O atom occupying a grain-boundary interstice in hcp Ru, asymmetric 64° boundary, (8 -9 1 12)/(3 2 -5 -18), site ranked 99 of 159 by stability with a machine-learned interatomic potential (1 = most stable), 0.8 solute atoms/nm² by r2SCAN + Landauer transport (remark: this method missed its lab check on pure metals' clean boundaries) => solute-induced increase in specific grain boundary resistance 0.071 fΩ m², Sharvin-corrected specific resistance 0.763 fΩ m², electron reflection coefficient R (mean), (8 -9 1 12) side incidence 56.0 %, electron reflection coefficient R (mean), (3 2 -5 -18) side incidence 57.7 %, G/A (Landauer) 0.7452 ×10¹⁵ S/m²
oxygen impurity at the Σ5 (210)[001] symmetric tilt boundary in fcc copper, interstitial occupancy, solute areal density of 1.17×10¹⁴ cm⁻² by PBEsol + Landauer transport (remark: the same calculation in r2SCAN missed its lab check on pure metals' clean boundaries) => solute-induced increase in specific grain boundary resistance 0.126 fΩ m², Sharvin-corrected specific resistance 0.265 fΩ m², mean electron reflection probability 23.5 %, G/A (Landauer) 0.8867 ×10¹⁵ S/m²